Calculations on gaseous BBr3 (name: boron tribromide) with binary-encounter-Bethe (BEB) theory on G0W0 levels//ωB97X-D3(BJ) (remark: not checked against measurements) yield a total electron-impact ionization cross section at 12 eV of 0.513 Å², a total electron-impact ionization cross section at 15 eV of 2.73 Å², a total electron-impact ionization cross section at 20 eV of 6.43 Å², a total electron-impact ionization cross section at 30 eV of 10.9 Å², a total electron-impact ionization cross section at 50 eV of 13.9 Å² and a total electron-impact ionization cross section at 70 eV of 14.1 Å².